DFT results

Calculations on a Zn atom (neighbours O at 1.89 and 1.95 Å; nearest metal Ga at 3.13 Å; 1.92 Å from the defect) with the most spin in its sphere at an O vacancy (charge +1; the missing O was bonded to 2 In and 1 Zn; nearest metals Zn at 1.9 Å, In at 2.3 Å, In at 2.5 Å, Ga at 3.1 Å and Ga at 3.8 Å) in amorphous InGaZnO4 of low density (5.24 g/cm³) with r²SCAN (remark: not checked against measurements; a learned potential made the glass; the isotropic part lacks core polarization; this form is never the stable one in HSE06) yield an A_iso(⁶⁷Zn) of 564 MHz, a smallest-magnitude principal component of the zinc-67 hyperfine interaction of 554 MHz, a principal ⁶⁷Zn hyperfine coupling constant of intermediate magnitude of 555 MHz and a principal ⁶⁷Zn HFCC (largest in magnitude) of 582 MHz.
Calculations on a Zn atom (neighbours O at 1.92, 1.94 and 2.04 Å; H at 1.84 Å; nearest metal Ga at 2.89 Å; 1.84 Å from the defect) at an O vacancy holding one H (charge 0; as H on metal; the missing O was bonded to 2 Ga and 2 Zn; nearest metals Ga at 1.6 Å, Ga at 1.7 Å, Zn at 2.1 Å, Zn at 2.4 Å and Zn at 2.9 Å) in amorphous Ga-Zn oxide (Ga:Zn = 1:1) with r²SCAN (remark: not checked against measurements; a learned potential made the glass; the isotropic part lacks core polarization; this form is never the stable one in HSE06) yield an A_iso(⁶⁷Zn) of 37.2 MHz, a smallest-magnitude principal component of the zinc-67 hyperfine interaction of 33.5 MHz, a principal ⁶⁷Zn hyperfine coupling constant of intermediate magnitude of 34.5 MHz and a principal ⁶⁷Zn HFCC (largest in magnitude) of 43.7 MHz.
With HSE06 on r2SCAN geometries, we obtain for a Zn atom (neighbours O at 1.91, 2.00, 2.10 and 2.11 Å; H at 1.80 Å; nearest metal In at 3.05 Å; 1.8 Å from the defect) at interstitial H (charge 0; as H on metal; nearest metals Zn at 1.7 Å, Zn at 1.8 Å, Zn at 2.5 Å, Zn at 3.1 Å and In at 3.3 Å) in amorphous oxide of In and Zn in the atomic ratio 1:2 (remark: a learned potential made the glass; the structure isn't a minimum in HSE06; the isotropic part lacks core polarization; this form is never the stable one in HSE06) an A_iso(⁶⁷Zn) of -60.8 MHz, a smallest-magnitude principal component of the zinc-67 hyperfine interaction of -51.2 MHz, a principal ⁶⁷Zn hyperfine coupling constant of intermediate magnitude of -56.1 MHz and a principal ⁶⁷Zn HFCC (largest in magnitude) of -75.0 MHz.
Calculations on a Zn atom (neighbours O at 1.89, 1.95, 2.07, 2.21 and 2.43 Å; H at 2.04 Å; nearest metal Ga at 2.81 Å; 2.04 Å from the defect) at interstitial H (charge 0; as H on metal; nearest metals Zn at 2.0 Å, Ga at 2.1 Å, Ga at 2.6 Å, Ga at 2.9 Å and Ga at 3.2 Å) in amorphous multicomponent oxide with In, Ga and Zn cations in a mole ratio of 1:4:1 with LAK on r2SCAN geometries (remark: a learned potential made the glass; the isotropic part lacks core polarization; this form is never the stable one in HSE06) yield an A_iso(⁶⁷Zn) of -32.9 MHz, a smallest-magnitude principal component of the zinc-67 hyperfine interaction of -23.7 MHz, a principal ⁶⁷Zn hyperfine coupling constant of intermediate magnitude of -33.0 MHz and a principal ⁶⁷Zn HFCC (largest in magnitude) of -42.2 MHz.
With r²SCAN, we obtain for a Zn atom (neighbours O at 1.97, 1.98, 2.13 and 2.27 Å; nearest metal In at 3.04 Å; 2.03 Å from the defect) at an O vacancy (charge +1; the missing O was bonded to 3 In and 1 Zn; nearest metals Zn at 2.0 Å, In at 2.1 Å, In at 2.5 Å, In at 3.0 Å and Zn at 3.6 Å) in amorphous multicomponent oxide with In, Ga and Zn cations in a mole ratio of 4:2:3 (remark: not checked against measurements; a learned potential made the glass; it may ionize in a larger cell; the isotropic part lacks core polarization; this form is never the stable one in HSE06) an A_iso(⁶⁷Zn) of 113 MHz, a smallest-magnitude principal component of the zinc-67 hyperfine interaction of 109 MHz, a principal ⁶⁷Zn hyperfine coupling constant of intermediate magnitude of 111 MHz and a principal ⁶⁷Zn HFCC (largest in magnitude) of 118 MHz.
Calculations on a Zn atom (neighbours O at 1.92, 1.97, 2.03, 2.10 and 2.37 Å; nearest metal Zn at 3.00 Å; 4.25 Å from the defect) at an O vacancy holding two H (charge +1; as unbonded H and H on metal; the missing O was bonded to 3 Ga; nearest metals Ga at 1.7 Å, Ga at 2.1 Å, Ga at 2.5 Å, Ga at 3.0 Å and Ga at 3.4 Å) in amorphous oxide of Ga and Zn in the atomic ratio 5:1 with HSE06 on r2SCAN geometries (remark: a learned potential made the glass; the isotropic part lacks core polarization; this form is never the stable one in HSE06) yield an A_iso(⁶⁷Zn) of 4.7 MHz, a smallest-magnitude principal component of the zinc-67 hyperfine interaction of 4.2 MHz, a principal ⁶⁷Zn hyperfine coupling constant of intermediate magnitude of 4.4 MHz and a principal ⁶⁷Zn HFCC (largest in magnitude) of 5.5 MHz.
With LAK on r2SCAN geometries, we obtain for a Zn atom (neighbours O at 1.93, 1.94 and 2.23 Å; nearest metal Zn at 2.61 Å; 1.74 Å from the defect) with the most spin in its sphere at an O vacancy (charge +1; the missing O was bonded to 1 In, 1 Ga and 2 Zn; nearest metals Zn at 1.7 Å, Zn at 2.0 Å, In at 2.3 Å, Ga at 2.9 Å and Ga at 3.7 Å) in amorphous multicomponent oxide with In, Ga and Zn cations in a mole ratio of 1:1:2 (remark: not checked against measurements; a learned potential made the glass; the isotropic part lacks core polarization; this form is never the stable one in HSE06) an A_iso(⁶⁷Zn) of 362 MHz, a smallest-magnitude principal component of the zinc-67 hyperfine interaction of 349 MHz, a principal ⁶⁷Zn hyperfine coupling constant of intermediate magnitude of 353 MHz and a principal ⁶⁷Zn HFCC (largest in magnitude) of 385 MHz.
Calculations on the metal with the most spin at an O vacancy (charge +1) in amorphous multicomponent oxide with In, Ga and Zn cations in a mole ratio of 1:1:4 with HSE06 on r2SCAN geometries (remark: not checked against measurements; a learned potential made the glass; the isotropic part lacks core polarization; such forms are almost never the stable ones; most sites may ionize in a larger cell) yield an isotropic ⁶⁷Zn hyperfine coupling (mean over 9 sites where that is Zn) of 303 MHz, an isotropic ⁶⁷Zn hyperfine coupling (lowest of 9 sites where that is Zn) of 231 MHz, an isotropic ⁶⁷Zn hyperfine coupling (highest of 9 sites where that is Zn) of 426 MHz and a scatter (1σ) of the isotropic ⁶⁷Zn hyperfine coupling (over 9 sites where that is Zn) of 71 MHz.
Calculations on a Zn atom (neighbours O at 1.93, 1.98, 2.01, 2.22 and 2.37 Å; nearest metal Zn at 3.03 Å; 3.54 Å from the defect) at interstitial H (charge 0; as H on metal; nearest metals Zn at 1.6 Å, Zn at 1.8 Å, Zn at 2.4 Å, Zn at 3.2 Å and Zn at 3.3 Å) in amorphous multicomponent oxide with In, Ga and Zn cations in a mole ratio of 5:1:6 with r²SCAN (remark: a learned potential made the glass; the structure isn't a minimum in HSE06; the isotropic part lacks core polarization; this form is never the stable one in HSE06) yield an A_iso(⁶⁷Zn) of -10.1 MHz, a smallest-magnitude principal component of the zinc-67 hyperfine interaction of -7.9 MHz, a principal ⁶⁷Zn hyperfine coupling constant of intermediate magnitude of -10.2 MHz and a principal ⁶⁷Zn HFCC (largest in magnitude) of -12.3 MHz.
With r²SCAN, we obtain for the metal with the most spin at interstitial H (charge 0; with a neutral H atom or a hole on O) in amorphous oxide of In and Zn in the atomic ratio 1:1 (remark: a learned potential made the glass; the isotropic part lacks core polarization; such forms are almost never the stable ones; most sites ionize in HSE06) an isotropic ⁶⁷Zn hyperfine coupling (mean over 10 sites where that is Zn) of -41.0 MHz, an isotropic ⁶⁷Zn hyperfine coupling (lowest of 10 sites where that is Zn) of -65.0 MHz, an isotropic ⁶⁷Zn hyperfine coupling (highest of 10 sites where that is Zn) of -26.0 MHz and a scatter (1σ) of the isotropic ⁶⁷Zn hyperfine coupling (over 10 sites where that is Zn) of 14 MHz.
With r²SCAN, we obtain for a Zn atom (neighbours O at 1.85, 1.91 and 2.10 Å; nearest metal Zn at 2.73 Å; 1.89 Å from the defect) at an O vacancy (charge +1; the missing O was bonded to 1 In and 3 Zn; nearest metals Zn at 1.6 Å, Zn at 1.9 Å, In at 2.5 Å, Zn at 3.2 Å and Zn at 3.5 Å) in amorphous multicomponent oxide with In, Ga and Zn cations in a mole ratio of 2:1:2 (remark: not checked against measurements; a learned potential made the glass; the isotropic part lacks core polarization; this form is never the stable one in HSE06) an A_iso(⁶⁷Zn) of 150 MHz, a smallest-magnitude principal component of the zinc-67 hyperfine interaction of 140 MHz, a principal ⁶⁷Zn hyperfine coupling constant of intermediate magnitude of 145 MHz and a principal ⁶⁷Zn HFCC (largest in magnitude) of 167 MHz.
Calculations on a Zn atom (neighbours O at 1.92, 2.00, 2.05 and 2.05 Å; H at 1.90 Å; nearest metal Ga at 3.00 Å; 1.9 Å from the defect) at interstitial H (charge 0; as H on metal; nearest metals Zn at 1.9 Å, In at 2.1 Å, In at 2.4 Å, Zn at 2.8 Å and In at 3.3 Å) in amorphous In-Ga-Zn oxide (In:Ga:Zn = 3:1:2) with r²SCAN (remark: a learned potential made the glass; the structure isn't a minimum in HSE06; the isotropic part lacks core polarization; this form is never the stable one in HSE06) yield an A_iso(⁶⁷Zn) of -27.9 MHz, a smallest-magnitude principal component of the zinc-67 hyperfine interaction of -17.1 MHz, a principal ⁶⁷Zn hyperfine coupling constant of intermediate magnitude of -28.6 MHz and a principal ⁶⁷Zn HFCC (largest in magnitude) of -37.9 MHz.
With r²SCAN, we obtain for a Zn atom (neighbours O at 1.97, 1.98, 1.99 and 2.04 Å; H at 1.76 Å; nearest metal Zn at 2.77 Å; 1.76 Å from the defect) at interstitial H (charge 0; as H on metal; nearest metals Zn at 1.8 Å, Zn at 1.8 Å, Zn at 2.4 Å, Zn at 3.0 Å and Zn at 3.1 Å) in amorphous In-Zn oxide (In:Zn = 1:3) (remark: a learned potential made the glass; the structure isn't a minimum in HSE06; the isotropic part lacks core polarization; this form is never the stable one in HSE06) an A_iso(⁶⁷Zn) of -52.3 MHz, a smallest-magnitude principal component of the zinc-67 hyperfine interaction of -35.9 MHz, a principal ⁶⁷Zn hyperfine coupling constant of intermediate magnitude of -52.9 MHz and a principal ⁶⁷Zn HFCC (largest in magnitude) of -67.9 MHz.
Calculations on a Zn atom (neighbours O at 1.94, 2.01 and 2.14 Å; nearest metal Ga at 2.87 Å; 2.02 Å from the defect) with the most spin in its sphere at an O vacancy (charge +1; the missing O was bonded to 2 In and 2 Zn; nearest metals Zn at 2.0 Å, Zn at 2.0 Å, In at 2.5 Å, In at 2.7 Å and Zn at 2.8 Å) in amorphous multicomponent oxide with In, Ga and Zn cations in a mole ratio of 5:1:3 with LAK on r2SCAN geometries (remark: not checked against measurements; a learned potential made the glass; it may ionize in a larger cell; the isotropic part lacks core polarization; this form is never the stable one in HSE06) yield an A_iso(⁶⁷Zn) of 374 MHz, a smallest-magnitude principal component of the zinc-67 hyperfine interaction of 365 MHz, a principal ⁶⁷Zn hyperfine coupling constant of intermediate magnitude of 367 MHz and a principal ⁶⁷Zn HFCC (largest in magnitude) of 391 MHz.
With HSE06 on r2SCAN geometries, we obtain for a Zn atom (neighbours O at 1.99, 2.02 and 2.04 Å; H at 1.71 Å; nearest metal Zn at 2.90 Å; 1.71 Å from the defect) at an O vacancy holding one H (charge 0; as H on metal; the missing O was bonded to 2 Ga and 2 Zn; nearest metals Ga at 1.9 Å, Zn at 2.1 Å, Ga at 2.1 Å, Zn at 3.2 Å and Ga at 3.2 Å) in amorphous oxide of Ga and Zn in the atomic ratio 2:1 (remark: not checked against measurements; a learned potential made the glass; the isotropic part lacks core polarization; this form is never the stable one in HSE06) an A_iso(⁶⁷Zn) of 47.1 MHz, a smallest-magnitude principal component of the zinc-67 hyperfine interaction of 44.3 MHz, a principal ⁶⁷Zn hyperfine coupling constant of intermediate magnitude of 45.2 MHz and a principal ⁶⁷Zn HFCC (largest in magnitude) of 51.8 MHz.
Calculations on a Zn atom (neighbours O at 1.87, 1.91 and 2.00 Å; nearest metal Zn at 2.87 Å; 4.93 Å from the defect) at an O vacancy holding one H (charge 0; as H on metal; the missing O was bonded to 4 Zn; nearest metals Zn at 1.8 Å, Zn at 1.8 Å, Zn at 2.2 Å, Zn at 2.7 Å and Zn at 3.3 Å) in amorphous oxide of Ga and Zn in the atomic ratio 1:5 with LAK on r2SCAN geometries (remark: not checked against measurements; a learned potential made the glass; it may ionize in a larger cell; the isotropic part lacks core polarization; this form is never the stable one in HSE06) yield an A_iso(⁶⁷Zn) of 11.5 MHz, a smallest-magnitude principal component of the zinc-67 hyperfine interaction of 11.2 MHz, a principal ⁶⁷Zn hyperfine coupling constant of intermediate magnitude of 11.5 MHz and a principal ⁶⁷Zn HFCC (largest in magnitude) of 11.9 MHz.
Calculations on a Zn atom (neighbours O at 1.96, 1.99, 2.04 and 2.11 Å; nearest metal Ga at 2.96 Å; 4.58 Å from the defect) at an O vacancy (charge +1; the missing O was bonded to 1 In and 2 Ga; nearest metals Ga at 1.8 Å, Ga at 2.3 Å, In at 3.3 Å, In at 3.3 Å and Ga at 3.5 Å) in amorphous multicomponent oxide with In, Ga and Zn cations in a mole ratio of 1:2:1 with HSE06 on r2SCAN geometries (remark: not checked against measurements; a learned potential made the glass; the isotropic part lacks core polarization; this form is never the stable one in HSE06) yield an A_iso(⁶⁷Zn) of 8.2 MHz, a smallest-magnitude principal component of the zinc-67 hyperfine interaction of 8.0 MHz, a principal ⁶⁷Zn hyperfine coupling constant of intermediate magnitude of 8.2 MHz and a principal ⁶⁷Zn HFCC (largest in magnitude) of 8.5 MHz.
With HSE06 on r2SCAN geometries, we obtain for a Zn atom (neighbours O at 1.93, 1.96, 1.97 and 2.02 Å; nearest metal Zn at 2.97 Å; 2.41 Å from the defect) at interstitial H (charge 0; as H on metal; nearest metals Zn at 1.7 Å, Zn at 1.7 Å, Zn at 2.4 Å, Zn at 2.5 Å and Zn at 2.9 Å) in amorphous oxide of In and Zn in the atomic ratio 1:5 (remark: a learned potential made the glass; the structure isn't a minimum in HSE06; the isotropic part lacks core polarization; this form is never the stable one in HSE06) an A_iso(⁶⁷Zn) of -11.0 MHz, a smallest-magnitude principal component of the zinc-67 hyperfine interaction of -10.1 MHz, a principal ⁶⁷Zn hyperfine coupling constant of intermediate magnitude of -10.6 MHz and a principal ⁶⁷Zn HFCC (largest in magnitude) of -12.2 MHz.
Calculations on a Zn atom (neighbours O at 1.89, 1.92 and 2.09 Å; nearest metal Ga at 2.92 Å; 2.3 Å from the defect) at an O vacancy (charge +1; the missing O was bonded to 2 In and 2 Zn; nearest metals In at 1.9 Å, In at 2.3 Å, Zn at 2.3 Å, Zn at 2.4 Å and Zn at 3.4 Å) in amorphous multicomponent oxide with In, Ga and Zn cations in a mole ratio of 1:3:2 with HSE06 on r2SCAN geometries (remark: not checked against measurements; a learned potential made the glass; the isotropic part lacks core polarization; this form is never the stable one in HSE06) yield an A_iso(⁶⁷Zn) of 71.7 MHz, a smallest-magnitude principal component of the zinc-67 hyperfine interaction of 67.6 MHz, a principal ⁶⁷Zn hyperfine coupling constant of intermediate magnitude of 69.4 MHz and a principal ⁶⁷Zn HFCC (largest in magnitude) of 78.1 MHz.
With r²SCAN, we obtain for a Zn atom (neighbours O at 1.94, 1.95, 2.05 and 2.27 Å; H at 1.67 Å; nearest metal In at 2.99 Å; 1.67 Å from the defect) at an O vacancy holding two H (charge +1; as two H on metals; the missing O was bonded to 1 In, 1 Ga and 2 Zn; nearest metals In at 1.8 Å, Zn at 2.2 Å, Zn at 2.2 Å, Ga at 2.3 Å and Zn at 3.5 Å) in amorphous multicomponent oxide with In, Ga and Zn cations in a mole ratio of 2:1:1 (remark: a learned potential made the glass; the structure isn't a minimum in HSE06; the isotropic part lacks core polarization; this form is never the stable one in HSE06) an A_iso(⁶⁷Zn) of -55.1 MHz, a smallest-magnitude principal component of the zinc-67 hyperfine interaction of -43.9 MHz, a principal ⁶⁷Zn hyperfine coupling constant of intermediate magnitude of -48.1 MHz and a principal ⁶⁷Zn HFCC (largest in magnitude) of -73.3 MHz.
With HSE06 on r2SCAN geometries, we obtain for a Zn atom (neighbours O at 1.88, 1.90 and 2.05 Å; nearest metal In at 2.90 Å; 1.92 Å from the defect) at an O vacancy holding one H (charge 0; as H on metal; the missing O was bonded to 2 In, 1 Ga and 1 Zn; nearest metals Zn at 1.9 Å, In at 1.9 Å, Zn at 2.7 Å, In at 2.7 Å and In at 3.5 Å) in amorphous multicomponent oxide with In, Ga and Zn cations in a mole ratio of 4:1:1 (remark: not checked against measurements; a learned potential made the glass; it may ionize in a larger cell; the isotropic part lacks core polarization; this form is never the stable one in HSE06) an A_iso(⁶⁷Zn) of 213 MHz, a smallest-magnitude principal component of the zinc-67 hyperfine interaction of 202 MHz, a principal ⁶⁷Zn hyperfine coupling constant of intermediate magnitude of 205 MHz and a principal ⁶⁷Zn HFCC (largest in magnitude) of 232 MHz.
With LAK on r2SCAN geometries, we obtain for a Zn atom (neighbours O at 1.91, 1.91 and 2.06 Å; nearest metal Ga at 2.88 Å; 1.98 Å from the defect) at an O vacancy (charge +1; the missing O was bonded to 1 In, 1 Ga and 2 Zn; nearest metals Ga at 1.9 Å, Zn at 2.0 Å, Zn at 2.3 Å, In at 2.8 Å and Ga at 3.5 Å) in amorphous multicomponent oxide with In, Ga and Zn cations in a mole ratio of 1:3:6 (remark: not checked against measurements; a learned potential made the glass; the isotropic part lacks core polarization; this form is never the stable one in HSE06) an A_iso(⁶⁷Zn) of 143 MHz, a smallest-magnitude principal component of the zinc-67 hyperfine interaction of 133 MHz, a principal ⁶⁷Zn hyperfine coupling constant of intermediate magnitude of 137 MHz and a principal ⁶⁷Zn HFCC (largest in magnitude) of 159 MHz.
Calculations on a Zn atom (neighbours O at 1.92, 1.97, 2.03 and 2.03 Å; nearest metal Zn at 2.85 Å; 5.23 Å from the defect) at an O vacancy (charge +1; the missing O was bonded to 1 Ga and 3 Zn; nearest metals Ga at 2.0 Å, Zn at 2.2 Å, Zn at 2.3 Å, Zn at 2.7 Å and Zn at 3.3 Å) in amorphous Ga-Zn oxide (Ga:Zn = 1:2) with LAK on r2SCAN geometries (remark: not checked against measurements; a learned potential made the glass; the isotropic part lacks core polarization; this form is never the stable one in HSE06) yield an A_iso(⁶⁷Zn) of 7.5 MHz, a smallest-magnitude principal component of the zinc-67 hyperfine interaction of 7.2 MHz, a principal ⁶⁷Zn hyperfine coupling constant of intermediate magnitude of 7.3 MHz and a principal ⁶⁷Zn HFCC (largest in magnitude) of 8.0 MHz.
Calculations on a Zn atom (neighbours O at 1.87, 1.98, 1.98 and 2.06 Å; nearest metal Zn at 2.60 Å; 4.36 Å from the defect) at interstitial H (charge 0; as H on metal; nearest metals Zn at 1.7 Å, Zn at 1.8 Å, Zn at 2.1 Å, Zn at 3.5 Å and Ga at 3.5 Å) in amorphous multicomponent oxide with In, Ga and Zn cations in a mole ratio of 2:1:3 with HSE06 on r2SCAN geometries (remark: a learned potential made the glass; the structure isn't a minimum in HSE06; the isotropic part lacks core polarization; this form is never the stable one in HSE06) yield an A_iso(⁶⁷Zn) of -30.7 MHz, a smallest-magnitude principal component of the zinc-67 hyperfine interaction of -27.7 MHz, a principal ⁶⁷Zn hyperfine coupling constant of intermediate magnitude of -28.2 MHz and a principal ⁶⁷Zn HFCC (largest in magnitude) of -36.1 MHz.